First-principles data

[r2SCAN] IrMn₃Sc₂ in C2/m, monoclinic: states at the Fermi level per eV per atom of its element (Sc 3d) = 0.75, states at the Fermi level per eV per atom of its element (Mn 3d) = 0.64, states at the Fermi level per eV per atom of its element (Ir 5d) = 0.20
[r2SCAN+rVV10] C₁₂H₁₁BrO₄S in P1̄, triclinic: electrons per atom (filled shells, S 3p) = 2.8, band centre from the valence band top (filled shells, S 3p) = -4.95 eV, electrons per atom (filled shells, Br 4p) = 5.1, band centre from the valence band top (filled shells, Br 4p) = -2.49 eV
[r2SCAN+rVV10] C₂₀H₄₀CoN₄O₁₂ in P1̄, triclinic: electrons per atom (filled shells, N 2p) = 2.9, band centre from the valence band top (filled shells, N 2p) = -5.83 eV, electrons per atom (filled shells, H 1s) = 0.6, band centre from the valence band top (filled shells, H 1s) = -6.97 eV, electrons per atom (filled shells, Co 3d) = 7.2, band centre from the valence band top (filled shells, Co 3d) = -1.79 eV
[r2SCAN+U] Rb4CdPu3O12 in Im-3m: nearest neighbours (Pu–O) = 1.94 Å, nearest neighbours (Cd–O) = 2.36 Å, nearest neighbours (Rb–O) = 3.03 Å